WC predicts that Ni [Im-3m] (remark: doubtful: it includes the strain energy of another functional's geometry) has a total energy with respect to the face-centered cubic phase of 102.5 meV/atom. PBE gives GeSi3O8 [C2/m] a direction-averaged hole mass m$_{h}$ (harmonic mean) of 1.311 m_e. r2SCAN gives tetragonal Fe$_{4}$Co$_{3}$Ni [P4/mmm] (P4/mmm order with 33% unlike pairs) a density of states within about 0.4 eV of the Fermi energy of 0.664 states/eV per atom, a spin polarisation of the electronic states near the Fermi level of -57.49 % and a max. atomic spin moment m$_{s}$ of 3.050 μ_B. r2SCAN gives cubic Ni$_{2}$Zn$_{2}$OF$_{6}$ [Fd-3m] a max. atomic spin moment m$_{s}$ of 1.740 μ_B. LDA predicts that rhombohedral KYS$_{2}$ [R-3m] has a G$_{VRH}$ of 33.86 GPa, a Young's modulus E in the Hill approximation of 84.08 GPa, an elastic stiffness coefficient c$_{11}$ of 106.5 GPa, an elastic stiffness coefficient c$_{12}$ of 29.09 GPa and an elastic stiffness coefficient c$_{13}$ of 32.28 GPa. SevenNet-0 (machine-learned potential) gives tetragonal BaPbTi$_{2}$O$_{6}$ [I4mm] (-1% biaxial strain in the (110) plane) a strain-induced change in total energy of 0.855 meV/atom and a mean biaxial stress (tension positive) of -0.958 GPa. PBE predicts that orthorhombic AuAsSn$_{2}$O$_{6}$ [Pmm2] (remark: doubtful: the gap is so narrow that the bands may be inverted) has a direction-averaged hole mass m$_{h}$ (harmonic mean) of 1.883 m_e. MS2 predicts that IrCo2 [P-3m1] (remark: not the ground state) has a density of states within about 0.2 eV of the Fermi energy of 1.083 states/eV per atom, an average band velocity magnitude at E$_{F}$ of 3.394 10⁵ m/s, a spin polarisation of the electronic states near the Fermi level of -30.06 % and a max. atomic spin moment m$_{s}$ of 1.875 μ_B. PBE predicts that a sheet of Hf3S5Te (+3% biaxial strain in its plane) has an electron affinity χ of 4.85 eV. SevenNet-l3i5 (machine-learned potential) predicts that orthorhombic Au$_{2}$PbPSb [Amm2] has a formation energy of 0.01 eV atom⁻¹. PBEsol gives orthorhombic PbPdS$_{2}$ [Imma] (at 4 GPa) a volume per atom of 19.7 A^3/atom. HSE06@PBE predicts that Mo2SSe3 [P-3m1] (-0.75% biaxial strain in the (0001) plane) has a computed lowest direct band-gap energy E$_{dir}$ of 1.937 eV.